DFT results

At the B3LYP-D4/C-PCM level, the fourth transition state in the aqueous cleavage of the Si-O bond of Si(OH)F2-OH by acid hydrolysis with H3O⁺ (3 further explicit waters, etchant at 1 mol/L, associative path; at this point: Si-O breaks) shows a r(Si–O_leaving) of 2.615 angstrom and an abs(ν_imag) of 76 1/cm. According to B3LYP-D4/C-PCM, the first transition state in the aqueous cleavage of the Si-O bond of Si(NHSiH3)2(OH)-OSiH3 (a cluster model of silicon oxynitride) by acid hydrolysis with H3O⁺ (3 further explicit waters, etchant at 1 mol/L, associative path; at this point: Si-O forms) has a r(Si–O_leaving) of 1.656 angstrom, an abs(ν_imag) of 90 1/cm, a forming Si–O bond distance of 2.314 angstrom and an angle between the incoming and leaving groups at the reaction center of 176 °.